First-principles data

Within r²SCAN+rVV10, Y₄SnAsSe₂ in P2/m is found to have a ρ × λ (worst axis) of 27.6 ×10⁻¹⁶ Ω m². Within DFT (r2SCAN), Ti₂Nb₂VB₆ in Cmmm is found to have a ρ × λ (worst axis) of 35.9 ×10⁻¹⁶ Ω m². Cs₃Ag₂CdCl₉ in P-3m1 was studied in r²SCAN+rVV10, where its ρ × λ (worst axis) equals 89.8 ×10⁻¹⁶ Ω m². LuCuIn in P-62m was studied in DFT (r2SCAN), where its ρ × λ (worst axis) equals 41.6 ×10⁻¹⁶ Ω m². BaLaAu₂ in P2₁/m was studied in DFT (r2SCAN), where its ρ × λ (worst axis) equals 25.9 ×10⁻¹⁶ Ω m². ScCoAl₄ in Pmma was studied in DFT (r2SCAN), where its ρ × λ (worst axis) equals 34.2 ×10⁻¹⁶ Ω m². Within DFT (r2SCAN), ThNiAs in I41md is found to have a ρ × λ (worst axis) of 35.6 ×10⁻¹⁶ Ω m². BaRu4Ge4 in I4/m was studied in DFT (r2SCAN), where its ρ × λ (worst axis) equals 24.4 ×10⁻¹⁶ Ω m². Within DFT (r2SCAN), TaCoGa₂ in P4/mmm is found to have a ρ × λ (worst axis) of 46.5 ×10⁻¹⁶ Ω m². Sc₄FePt₃ in P4/mmm was studied in DFT (r2SCAN), where its ρ × λ (worst axis) equals 17.6 ×10⁻¹⁶ Ω m² and its degree of transport spin polarisation equals 29 %. LaIrCuAl₅ in Imm2 was studied in DFT (r2SCAN), where its ρ × λ (worst axis) equals 21.9 ×10⁻¹⁶ Ω m². TaZnAl₄ in Pmmm was studied in DFT (r2SCAN), where its ρ × λ (worst axis) equals 30.3 ×10⁻¹⁶ Ω m². NiRuP in P4/nmm was studied in DFT (r2SCAN), where its ρ × λ (worst axis) equals 13.5 ×10⁻¹⁶ Ω m². La₄AgCu₆S₁₀ in P-1 was studied in DFT (r2SCAN), where its ρ × λ (worst axis) equals 89.1 ×10⁻¹⁶ Ω m². Within DFT (r2SCAN), MoFeP in P-62m is found to have a ρ × λ (worst axis) of 27.4 ×10⁻¹⁶ Ω m². Lu₅Ni₁₉B₆ in P6/mmm was studied in DFT (r2SCAN), where its ρ × λ (worst axis) equals 20.0 ×10⁻¹⁶ Ω m².